Simulation summary

Compound & Case & Method & Remark & Result \\
\hline
amorphous form of InGaZnO$_4$ & Zn atom (neighbours O at 1.97, 2.05, 2.12 and 2.15 Å; H at 1.70 Å; nearest metal Ga at 2.87 Å; 1.7 Å from the defect) at interstitial H (charge -1; as H on metal; nearest metals Zn at 1.7 Å, Ga at 1.9 Å, In at 3.0 Å, In at 3.3 Å and Zn at 3.4 Å) & r²SCAN & not checked against measurements; a learned potential made the glass; usually not the lowest form at this charge; without the cell's charged background, about 0.2 eV higher per unit of positive charge; with the core hole its sign may differ & Zn 1s binding energy shift without final-state effects, relative to the Zn average in the defect-free film -0.20 eV; Zn 1s binding energy shift in the initial-state approximation, relative to the same atom without the defect -0.30 eV \\
aqueous half-reaction [RuOF3(OH)(H2O)] + 2 H⁺ + 2 e⁻ ⇌ [RuF3(OH)(H2O)2] & - & ωB97M-V/SMD//B3LYP-D4 with 12 explicit outer waters & the method's mean absolute error on like measurements is 0.19 V; a closed shell was kept, though an open one is lower & E° vs SHE 1.91 V \\
HCOOH* → HCO* + OH* on Rh(211) & - & RPBE//rev-vdW-DF2 & not checked against measurements & reaction energy relative to isolated adsorbed species, without coadsorbate interactions -0.06 eV \\
c-boron nitride & substitutional Si impurity at the B site, lowest formation energy configuration for each q & HSE06 & a charge isn't stable at this strain; not checked against measurements & ε(+1/-1) − E$_{VBM}$ at ΔV/V = -1.5% (hydrostatic) 5.840 eV; charge transition level ε(+1/-1) relative to the VBM at -2% biaxial strain in the (001) plane, most favorable defect orientation 5.800 eV; charge transition level ε(+1/-1) relative to the VBM at +2% biaxial strain in the (001) plane, most favorable defect orientation 5.442 eV \\